Simulation summary

Q: What does r²SCAN+rVV10 give for AlAsO3 (space group P6_322, #182)?
A: The V/N is 12.3 Å3/atom.

Q: What does DFT-r2SCAN give for ScZrRuCu (space group P4/nmm)?
A: The V/N is 17.1 Å3/atom.

Task: estimate the DFT-r2SCAN result for KZr2O2N (space group P6_3/mmc, #194).
Answer: enthalpy of formation -2.46 eV/atom

Task: estimate the r²SCAN+U result for Ba2SrFe2O6 (space group I4/mmm, #139).
Answer: shear modulus 53 GPa and modulus of elasticity in tension 138 GPa